Calculated properties

| compound | system | theory | remark | result |
|---|---|---|---|---|
| OH-terminated α-cristobalite SiO2(101), 4.9 single SiOH/nm² | reaction O-H* + HfCp2Me2 → O-Hf(C5H5)2Me* + CH4 (first ligand exchange), 1.63 nm² surface cell | HSE06-D3(BJ)//r2SCAN+rVV10 | not checked against measurements | binding energy before reaction (negative if bound) -0.81 eV; energy change on going from the separated reactants to the separated products -2.61 eV; reaction energy to the adsorbed product state, referenced to the separated reactants, before desorption -2.81 eV; energy cost of desorbing the gaseous product from the surface 0.20 eV |
| N atom with a dangling bond and two back bonds to Si near the boundary between nitridated SiO2 and the (001) Si substrate | 1.9 Å into the amorphous SiO2 from interface 2, total charge -1, reaction: N-H → bare N + H in a nearby bond | DFT (r2SCAN) | one path at one site in one model; the products have a lower arrangement; not checked against measurements | reverse barrier 0.16 eV |